Calculated properties

We ran HSE06 on PdAuSn$_2$ (P$\bar{3}$m1, No. 164) and found that its D(E) averaged from about 0.2 eV below to about 0.2 eV above E$_F$ is 0.284 states/eV per atom.
We ran AM05 on Nb5Ni (P4/mmm) and found that its C$_{33}$ is 279.1 GPa, its C$_{44}$ is 29.89 GPa, its polycrystalline Poisson's ratio ν (Hill average) is 0.410, its polycrystalline longitudinal elastic wave velocity v$_l$ is 5.243 km s⁻¹, its transverse sound velocity v$_t$ of the polycrystalline aggregate is 2.044 km s⁻¹ and its Θ$_D$ (elastic) is 270.9 K.
We ran PBEsol on Al$_2$InP$_3$ (P3m1, No. 156) and found that its V/N is 22 A^3/atom.
When Co$_4$Al$_3$Ge (P4/mmm, No. 123) is calculated with HISS, the computed bandgap is 0.0 eV.
We ran PET-MAD-S 1.6 (machine-learned potential) on Ni$_3$Sn (I4/mmm, No. 139) (biaxial ε$_∥$ = -1%, (110) plane) and found that its E$_{strained}$ − E$_{unstrained}$ is 2.166 meV/atom and its avg. in-plane stress (+ = tension) is -2.801 GPa.
When Zr$_2$Mo$_2$CN$_3$ (Cmmm, No. 65) (using the Zr$_2$Nb$_2$CN$_3$ cell parameters) is calculated with r2SCAN, the D(E) averaged from about 0.2 eV below to about 0.2 eV above E$_F$ is 0.529 states/eV per atom.
When CsAuPbTe$_2$ (Cmme, No. 67) is calculated with optB88-vdW, the V/N is 41 A^3/atom.
When TiNiSi4 (P4/mmm) is calculated with SevenNet-0 (machine-learned potential), the softest optical mode frequency at q = 0 (negative if unstable) is 121.9 cm^-1.
We ran r2SCAN on YScSi (I4/mmm) and found that its C$_{33}$ is 190.4 GPa, its C$_{44}$ is 51.17 GPa, its polycrystalline Poisson's ratio ν (Hill average) is 0.216, its polycrystalline longitudinal elastic wave velocity v$_l$ is 6.254 km s⁻¹, its transverse sound velocity v$_t$ of the polycrystalline aggregate is 3.766 km s⁻¹ and its Θ$_D$ (elastic) is 436.6 K.
We ran mBEEF on YGaSe$_3$ (P3m1, No. 156) (remark: doubtful: it includes the strain energy of another functional's geometry) and found that its formation enthalpy is -1.3 eV atom⁻¹.
Experimentally, unstrained TiO2 (phase not stated) has a refractive index of 2.71 (polymorph). Experimentally, unstrained TiO2 (rutile, P42/mnm) has an electronic permittivity of 7.33 (low temperature). We ran r²SCAN+D3(BJ)-ATM on bronze-phase TiO$_2$ (applied [001]–[010] shear of +2.25%) and found that its average high-frequency dielectric constant is 5.535 and its long-wavelength index of refraction (isotropic average) is 2.353.
When LaScS$_3$ (Cmcm, No. 63) is calculated with r2SCAN, the formation enthalpy is -2.4 eV atom⁻¹.
We ran optPBE-vdW on W$_3$Mo$_6$MnCr$_2$ (Imm2, No. 44) and found that its V/N is 15 A^3/atom.
When HgPbSe$_2$ (Cm, No. 8) (external pressure of 4 GPa) is calculated with r2SCAN (remark: without LO-TO splitting), the maximum zone-center phonon frequency (no LO-TO splitting) is 238 cm^-1.
We ran SevenNet-l3i5 (machine-learned potential) on ordered Hg$_{0.5}$Zn$_{0.5}$SnS$_2$ (C2/m, No. 12) (remark: without LO-TO splitting) and found that its maximum zone-center phonon frequency (no LO-TO splitting) is 363 cm^-1.
We ran r2SCAN on Ca2SSe (R-3m) (-1.5% biaxial strain in the (0001) plane) and found that its relative change in the (0001) interplanar spacing is 1.042 %.
When BaCdAu$_2$Ag (F222, No. 22) is calculated with r2SCAN, the D(E) averaged from about 0.4 eV below to about 0.4 eV above E$_F$ is 0.398 states/eV per atom.
We ran r2SCAN on ordered Mg$_{0.5}$Cd$_{0.5}$Se$_{0.5}$Te$_{0.5}$ (R3m, No. 160) (external pressure of 2 GPa) and found that its unit cell dimension a is 4.366 angstrom, its length of lattice vector c is 21.43 angstrom, its crystallographic density D$_x$ is 4.834 g/cm^3, its ⟨d$_{NN}$⟩ is 2.647 angstrom, its shortest Mg nearest-neighbour distance is 2.600 angstrom and its longest Mg–neighbour distance in the first coordination sphere is 2.761 angstrom.
When Mg2Ge2PAs3 (C2) is calculated with PBEsol, the computed bandgap is 0.9 eV.
We ran PBEsol on ordered KNa$_{0.5}$Li$_{0.5}$Se (P$\bar{4}$m2, No. 115) and found that its V/N is 26 A^3/atom.
We ran sX-LDA on ZrSn$_2$S$_5$Se (P3m1, No. 156) (biaxial ε$_∥$ = +0.8%, (0001) plane) and found that its computed minimum direct energy gap is 1.717 eV, its E$_{strained}$ − E$_{unstrained}$ is 1.382 meV/atom and its avg. in-plane stress (+ = tension) is 1.283 GPa.
We ran PET-OMAD-S (machine-learned potential) on Ti$_8$Mo$_2$NiPt (I4/mmm, No. 139) (biaxial ε$_∥$ = +1.5%, (100) plane) and found that its V/N is 15 A^3/atom.
When Sc$_2$N (P6$_3$mc, No. 186) is calculated with OFR2, the formation enthalpy is -1.4 eV atom⁻¹.
When ordered Cd$_{0.5}$Hg$_{0.5}$Se$_{0.25}$S$_{0.5}$Te$_{0.25}$ (Pm, No. 6) (uniaxially strained by -2% along [010]) is calculated with PBEsol, the V/N is 28 A^3/atom.
We ran WC on Ga$_4$Al$_2$Sb$_3$As$_3$ (P$\bar{4}$m2, No. 115) (remark: doubtful: it includes the strain energy of another functional's geometry) and found that its formation enthalpy is -0.2 eV atom⁻¹.
We ran HSE06 on MgNiO$_2$ (I4$_1$/amd, No. 141) (biaxial ε$_∥$ = -1%, (001) plane) (remark: not the ground state) and found that its magnetic moment per atom is 0.5 Bohr magnetons per atom.
When BiSeBr (P6$_3$mc, No. 186) is calculated with vdW-DF3-opt1, the softest optical mode frequency at q = 0 (negative if unstable) is 19.74 cm^-1.
We ran r2SCAN on CsK3Pb4O6 (R3) and found that its average high-frequency dielectric constant is 4.486, its long-wavelength index of refraction (isotropic average) is 2.118 and its birefringence (n$_e$ − n$_o$) is -0.008.
When BaSrGaGe (Amm2, No. 38) is calculated with PET-OMat-S (machine-learned potential), the shear modulus (VRH average) is 17.81 GPa, the E$_{VRH}$ is 43.58 GPa, the polycrystalline Poisson's ratio ν (Hill average) is 0.224, the polycrystalline longitudinal elastic wave velocity v$_l$ is 3.297 km s⁻¹, the transverse sound velocity v$_t$ of the polycrystalline aggregate is 1.967 km s⁻¹ and the Θ$_D$ (elastic) is 201.8 K.
We ran MACE-MPA-0 (machine-learned potential) on NaAgCdSnS$_4$ (I$\bar{4}$, No. 82) (remark: without LO-TO splitting) and found that its maximum zone-center phonon frequency (no LO-TO splitting) is 310 cm^-1.
When PbS$_2$ (I4/mcm, No. 140) (uniaxially strained by +3.6% along [100]) is calculated with HSE06, the V/N is 24 A^3/atom.
When Co$_4$Ga$_3$Ge (P4/mmm, No. 123) is calculated with PET-OMat-S (machine-learned potential) (remark: without LO-TO splitting), the maximum zone-center phonon frequency (no LO-TO splitting) is 233 cm^-1.